Computed values

* SiH2SiH2(ads) → 2 SiH2(ads) on Mo5Si3(110) with Si termination: harmonic transition-state theory on r2SCAN+rVV10//rev-vdW-DF2 (remark: the same calculation in rev-vdW-DF2 missed its lab check on barriers; the saddle has no imaginary mode on a rigid slab) log10 of the forward rate constant in s⁻¹ (200 °C) 10.5, log10 of the forward rate constant in s⁻¹ (300 °C) 10.8, log10 of the forward rate constant in s⁻¹ (400 °C) 11.1, log10 of the backward rate constant in s⁻¹ (300 °C, per site at unit coverages) 9.9
* surface reaction SiH2OH_ads → SiH2_ads + OH_ads over Ru(10-15): harmonic transition-state theory on optB88-vdW//rev-vdW-DF2 (remark: the same calculation in rev-vdW-DF2 missed its lab check on barriers; a bond is so stretched that an adsorbate may be little more than its pieces; the barrier may be far too high, as the path may not begin at the reactant's lowest pose) log10 of the forward rate constant in s⁻¹ (200 °C) 2.4, log10 of the forward rate constant in s⁻¹ (300 °C) 4.2, log10 of the forward rate constant in s⁻¹ (400 °C) 5.4
* reaction Ni(CH2CHCH2)(Cp)* → Ni(cyclo[CCHCHCHCH])(CH2CHCH2)* + H* on Si-terminated NiSi2(111) precovered with 5.2 I per nm², 1.15 nm² cell: harmonic transition-state theory on rev-vdW-DF2 (remark: this method missed its lab check on clean surfaces' barriers; the surface itself rearranges; DFT didn't follow the whole path; may be too fast, as any rise to the separated fragments isn't counted) log10 of the forward rate constant in s⁻¹ (200 °C) -8.2, log10 of the forward rate constant in s⁻¹ (300 °C) -4.6, log10 of the forward rate constant in s⁻¹ (400 °C) -2.1, log10 of the reaction probability per collision from the gas (300 °C, if the layer doesn't block it) -14.8
* MoOBr3* → MoBr3* + O* on Mo(321): harmonic transition-state theory on optB88-vdW//rev-vdW-DF2 (remark: the same calculation in rev-vdW-DF2 missed its lab check on barriers; further bonds break past the saddle) log10 of the forward rate constant in s⁻¹ (200 °C) 7.9, log10 of the forward rate constant in s⁻¹ (300 °C) 8.9, log10 of the forward rate constant in s⁻¹ (400 °C) 9.6
* reaction Ti(CH3)2Cp2* → Ti(cyclo[CCHCHCHCH])(CH3)2(Cp)* + H* on Si-terminated TiSi(210) (axes b < c < a): harmonic transition-state theory on rev-vdW-DF2 (remark: this method missed its lab check on barriers) log10 of the forward rate constant in s⁻¹ (200 °C) 1.5, log10 of the forward rate constant in s⁻¹ (300 °C) 3.5, log10 of the forward rate constant in s⁻¹ (400 °C) 4.9, log10 of the backward rate constant in s⁻¹ (300 °C, per site at unit coverages) -1.6, log10 of the reaction probability per collision from the gas (300 °C) -5.2
* the reaction SiBrCl2* → SiBrCl* + Cl* on Si-terminated Mo3Si(110): harmonic transition-state theory on RPBE//rev-vdW-DF2 log10 of the forward rate constant in s⁻¹ (200 °C) 8.3, log10 of the forward rate constant in s⁻¹ (300 °C) 9.1, log10 of the forward rate constant in s⁻¹ (400 °C) 9.7, log10 of the backward rate constant in s⁻¹ (300 °C, per site at unit coverages) 10.4
* reaction ring-C6* → chain-C6* on Al-terminated γ-TiAl(110), chain-C6: a chain of bare carbon atoms, ring-C6: a ring of bare carbon atoms: harmonic transition-state theory on rev-vdW-DF2 (remark: this method missed its lab check on barriers; the surface itself rearranges) log10 of the forward rate constant in s⁻¹ (200 °C) 7.8, log10 of the forward rate constant in s⁻¹ (300 °C) 8.8, log10 of the forward rate constant in s⁻¹ (400 °C) 9.5, log10 of the backward rate constant in s⁻¹ (300 °C) -8.2
* SiH3Cl(ad) → SiH2Cl(ad) + H(ad) on Ni/Si-terminated NiSi(111) precovered with 2.6 × 10¹⁴ Si atoms/cm², 1.16 nm² cell: harmonic transition-state theory on r2SCAN+rVV10//rev-vdW-DF2 (remark: the same calculation in rev-vdW-DF2 missed its lab check on clean surfaces' barriers) log10 of the forward rate constant in s⁻¹ (200 °C) 8.7, log10 of the forward rate constant in s⁻¹ (300 °C) 9.2, log10 of the forward rate constant in s⁻¹ (400 °C) 9.5, log10 of the backward rate constant in s⁻¹ (300 °C, per site at unit coverages) 2.5, log10 of the reaction probability per collision from the gas (300 °C) -3.1
* reaction TaCl5* + AlCl2* → TaCl4* + AlCl3* on the Al-terminated Al3Ta(110) surface: harmonic transition-state theory on r2SCAN+rVV10//rev-vdW-DF2 (remark: the same calculation in rev-vdW-DF2 missed its lab check on barriers) log10 of the forward rate constant in s⁻¹ (200 °C, per site at unit coverages) 11.7, log10 of the forward rate constant in s⁻¹ (300 °C, per site at unit coverages) 11.8, log10 of the forward rate constant in s⁻¹ (400 °C, per site at unit coverages) 11.8
* reaction Ir(EtCp)(chd)* + O* → Ir(cyclo[C(CHCH3)CHCHCHCH])(chd)* + OH* on Ir(211), chd: 1,3-cyclohexadiene: harmonic transition-state theory on RPBE//rev-vdW-DF2 log10 of the forward rate constant in s⁻¹ (200 °C, per site at unit coverages) -7.2, log10 of the forward rate constant in s⁻¹ (300 °C, per site at unit coverages) -3.6, log10 of the forward rate constant in s⁻¹ (400 °C, per site at unit coverages) -1.2, log10 of the backward rate constant in s⁻¹ (300 °C, per site at unit coverages) -11.0
* the reaction Al(CH3CH(CH2)CH3)3Cl* + ScCl2* → Al(CH3CH(CH2)CH3)2Cl* + Sc(CH3CH(CH2)CH3)Cl2* on Al/Sc-terminated Al3Sc(111): harmonic transition-state theory on optB88-vdW//rev-vdW-DF2 (remark: the same calculation in rev-vdW-DF2 missed its lab check on barriers; the saddle is only one stage's, and another may be higher; DFT didn't follow the whole path) log10 of the forward rate constant in s⁻¹ (200 °C, per site at unit coverages) 8.8, log10 of the forward rate constant in s⁻¹ (300 °C, per site at unit coverages) 9.5, log10 of the forward rate constant in s⁻¹ (400 °C, per site at unit coverages) 10.0, log10 of the backward rate constant in s⁻¹ (300 °C, per site at unit coverages) 2.3
* dissociation of adsorbed Ta(CH3)2NCl2 to adsorbed Ta(CH3)NCl2 and CH3 on N-terminated ε-TaN(10-11): harmonic transition-state theory on r2SCAN+rVV10//rev-vdW-DF2 (remark: the same calculation in rev-vdW-DF2 missed its lab check on barriers) log10 of the forward rate constant in s⁻¹ (200 °C) 9.2, log10 of the forward rate constant in s⁻¹ (300 °C) 9.9, log10 of the forward rate constant in s⁻¹ (400 °C) 10.4, log10 of the backward rate constant in s⁻¹ (300 °C, per site at unit coverages) -0.6
* elementary step CH3C(C)O* + * → CH3CO* + C* on Co(0001): harmonic transition-state theory on r2SCAN+rVV10//rev-vdW-DF2 (remark: the same calculation in rev-vdW-DF2 missed its lab check on barriers) log10 of the forward rate constant in s⁻¹ (200 °C) 1.6, log10 of the forward rate constant in s⁻¹ (300 °C) 3.5, log10 of the forward rate constant in s⁻¹ (400 °C) 4.9, log10 of the backward rate constant in s⁻¹ (300 °C, per site at unit coverages) 8.3
* CHNH(ads) → CH(ads) + NH(ads) on Si-terminated t-MoSi2(112): harmonic transition-state theory on rev-vdW-DF2 (remark: this method missed its lab check on barriers) log10 of the forward rate constant in s⁻¹ (200 °C) 5.6, log10 of the forward rate constant in s⁻¹ (300 °C) 6.9, log10 of the forward rate constant in s⁻¹ (400 °C) 7.8
* reaction cod* + O* → cyclo[CH2CH2CHCHCH2CHCHCH]* + OH* on Cu(111), cod: 1,5-cyclooctadiene: harmonic transition-state theory on RPBE//rev-vdW-DF2 log10 of the forward rate constant in s⁻¹ (200 °C, per site at unit coverages) 4.1, log10 of the forward rate constant in s⁻¹ (300 °C, per site at unit coverages) 5.5, log10 of the forward rate constant in s⁻¹ (400 °C, per site at unit coverages) 6.5, log10 of the backward rate constant in s⁻¹ (300 °C, per site at unit coverages) 6.6
* cleavage of chlorine from surface-bound Si2Cl6, with SiCl2SiCl3 and Cl both staying adsorbed, on TaSi2(10-12) terminated by silicon: harmonic transition-state theory on RPBE//rev-vdW-DF2 (remark: the reactant is unbound in this method, so this means little) log10 of the forward rate constant in s⁻¹ (200 °C) 4.4, log10 of the forward rate constant in s⁻¹ (300 °C) 5.7, log10 of the forward rate constant in s⁻¹ (400 °C) 6.7